r2SCAN+rVV10 gives a (111) superlattice of perovskite SrTiO3 and BaTiO3 (3 and 1 cation planes in turn, stress-free, space group Cm, pseudocubic axes a ≤ b ≤ c) (remark: this method missed its lab check; the cell is polar, so this may be a frozen ferroelectric's response; omits the quantum motion that keeps real SrTiO3 non-polar) a soft-mode dielectric strength normalised to the sum over all polar phonons (E ∥ a) of 0.51 and a ratio of the soft-mode dielectric strength to the ionic permittivity along b of 0.51.

r2SCAN+rVV10 predicts that a perovskite SrHfO3 supercell of 8 formula units with 1 Hf replaced by Ga and another 1 by Ta (minimum-energy configuration among those sampled, fully optimized, P-1 symmetry, a ≤ b ≤ c in pseudocubic notation) (remark: this method missed its lab check) has a soft-mode dielectric strength normalised to the sum over all polar phonons (E ∥ a) of 0.07.